DFT results

DFT (LDA) predicts that rhombohedral BaPbSe2 (R-3m, #166) has a directional harmonic mean hole mass ⟨1/mh*⟩⁻¹ of 0.370 m₀.
DFT (LDA) gives monoclinic ordered AlP0.6As0.4 (Cm, #8) a directional harmonic mean hole mass ⟨1/mh*⟩⁻¹ of 0.337 m₀.
DFT-r2SCAN predicts that orthorhombic HgCd4SSe4 (Imm2, #44) has a directional harmonic mean hole mass ⟨1/mh*⟩⁻¹ of 0.243 m₀.
DFT-PBEsol gives Ca2NbN3 (C2/c) a directional harmonic mean hole mass ⟨1/mh*⟩⁻¹ of 0.557 m₀, a Voigt–Reuss–Hill shear modulus of 52.10 GPa, a VRH Young's modulus of 137.2 GPa, a Poisson's ratio (Voigt–Reuss–Hill average) of 0.316 and a speed of sound (longitudinal, polycrystalline) of 7.005 km s⁻¹.
DFT (LDA) gives Sn3S5Se (P31m) a directional harmonic mean hole mass ⟨1/mh*⟩⁻¹ of 1.319 m₀.
DFT-PBEsol gives Ag2AuTlTiO4 (P-42m) (remark: doubtful: the gap is so narrow that the bands may be inverted) a directional harmonic mean hole mass ⟨1/mh*⟩⁻¹ of 1.147 m₀.
r²SCAN+D3(BJ) gives rhombohedral RbOsF6 (R-3m, #166) (remark: doubtful) a directional harmonic mean hole mass ⟨1/mh*⟩⁻¹ of 6.508 m₀.
mBJ gives hexagonal CsRbY2Se4 (P-6m2, #187) a directional harmonic mean hole mass ⟨1/mh*⟩⁻¹ of 0.786 m₀.
DFT-PBEsol gives rhombohedral SrGa2B2O7 (R32, #155) (remark: doubtful) a directional harmonic mean hole mass ⟨1/mh*⟩⁻¹ of 7.343 m₀.
DFT-PBEsol predicts that monoclinic CdZn5STe2Se3 (Cm, #8) has a directional harmonic mean hole mass ⟨1/mh*⟩⁻¹ of 0.240 m₀, a Voigt–Reuss–Hill shear modulus of 23.86 GPa, a VRH Young's modulus of 62.93 GPa, a highest Γ-point phonon frequency of the simulation cell of 298.4 cm^-1, a mixing enthalpy with respect to Cm CdZn5SSe5 and Cm CdZn5STe5 of 11.19 meV per atom and a Poisson's ratio (Voigt–Reuss–Hill average) of 0.319.
r²SCAN+D3(BJ) predicts that ZrSnPtSe6 (Cm) has a directional harmonic mean hole mass ⟨1/mh*⟩⁻¹ of 0.504 m₀.
rMS-RPBEl predicts that cubic LiTiRhPb (F-43m, #216) (remark: doubtful) has a directional harmonic mean hole mass ⟨1/mh*⟩⁻¹ of 0.899 m₀.